Calculated properties

MgCeSn (I4/mmm) / PET-OMat-S (machine-learned potential) (remark: without LO-TO splitting) / maximum zone-center phonon frequency (no LO-TO splitting): 215 cm⁻¹
K2Li2SeTe (P4mm) / GGA-PBEsol (remark: without LO-TO splitting) / maximum zone-center phonon frequency (no LO-TO splitting): 351 cm⁻¹
Hg7Se4Te3 (#160) / MACE-MPA-0 (machine-learned potential) (remark: without LO-TO splitting) / maximum zone-center phonon frequency (no LO-TO splitting): 112 cm⁻¹
In2PSb (#160) / GGA-PBEsol (remark: without LO-TO splitting) / maximum zone-center phonon frequency (no LO-TO splitting): 293 cm⁻¹
L21 InPd2Mn, under 10 GPa / r²SCAN (remark: without LO-TO splitting) / maximum zone-center phonon frequency (no LO-TO splitting): 211 cm⁻¹
AlGa2P2As (#44), biaxial ε_∥ = +3%, (010) plane / GGA-PBEsol (remark: without LO-TO splitting) / maximum zone-center phonon frequency (no LO-TO splitting): 411 cm⁻¹
Pd3HfSe5 (R3) / GGA-PBEsol (remark: without LO-TO splitting) / maximum zone-center phonon frequency (no LO-TO splitting): 224 cm⁻¹
RhK2O2F (#164) / GGA-PBEsol (remark: without LO-TO splitting) / maximum zone-center phonon frequency (no LO-TO splitting): 504 cm⁻¹
ScCuSi2O6 (#155) / SevenNet-0 (machine-learned potential) (remark: without LO-TO splitting) / maximum zone-center phonon frequency (no LO-TO splitting): 808 cm⁻¹
GaInLi2Se4 (#82), under 8 GPa / GGA-PBEsol (remark: without LO-TO splitting) / maximum zone-center phonon frequency (no LO-TO splitting): 509 cm⁻¹
LaBaTe2 (#166), +2% biaxial strain in (0001), no Poisson relaxation / SevenNet-0 (machine-learned potential) (remark: without LO-TO splitting) / maximum zone-center phonon frequency (no LO-TO splitting): 96 cm⁻¹
Sr2TeI2 (#164), biaxial ε_∥ = +2%, (0001) plane / rVV10 (remark: without LO-TO splitting) / maximum zone-center phonon frequency (no LO-TO splitting): 142 cm⁻¹
Al6RhSr (#123) / GGA-PBEsol (remark: without LO-TO splitting) / maximum zone-center phonon frequency (no LO-TO splitting): 390 cm⁻¹
Pd4Ti (#87) / PET-MAD-S 1.6 (machine-learned potential) (remark: without LO-TO splitting) / maximum zone-center phonon frequency (no LO-TO splitting): 197 cm⁻¹
Ni5GeSi (#123) / HSE (remark: without LO-TO splitting) / maximum zone-center phonon frequency (no LO-TO splitting): 416 cm⁻¹
Al6P5As (P3m1), at 1.5 GPa / r²SCAN (remark: without LO-TO splitting) / maximum zone-center phonon frequency (no LO-TO splitting): 492 cm⁻¹
TiAgZn2 (Fm-3m) / HSE (remark: without LO-TO splitting) / maximum zone-center phonon frequency (no LO-TO splitting): 240 cm⁻¹
Ag2CaSnS4 (I-42m) / GGA-PBEsol (remark: without LO-TO splitting) / maximum zone-center phonon frequency (no LO-TO splitting): 343 cm⁻¹
MgBa3O (#221), biaxial ε_∥ = +1%, (001) plane / SevenNet-0 (machine-learned potential) (remark: without LO-TO splitting) / maximum zone-center phonon frequency (no LO-TO splitting): 158 cm⁻¹
Cu4NiZr (#216) / PET-OMat-S (machine-learned potential) (remark: without LO-TO splitting) / maximum zone-center phonon frequency (no LO-TO splitting): 357 cm⁻¹
GaTaHfC (#164) / MACE-MPA-0 (machine-learned potential) (remark: without LO-TO splitting) / maximum zone-center phonon frequency (no LO-TO splitting): 522 cm⁻¹
CaKSb (#194) / r²SCAN (remark: without LO-TO splitting) / maximum zone-center phonon frequency (no LO-TO splitting): 176 cm⁻¹
CsCdBi (P4/nmm), +1.8% shear strain between [100] and [001] / SevenNet-0 (machine-learned potential) (remark: doubtful: it relaxed to a cell whose proportions differ from the given one's by over 8%; without LO-TO splitting) / maximum zone-center phonon frequency (no LO-TO splitting): 100 cm⁻¹
Sn2Ge3S2Te3 (#8), uniaxial [100] strain of +0.5% / r²SCAN (remark: without LO-TO splitting) / maximum zone-center phonon frequency (no LO-TO splitting): 254 cm⁻¹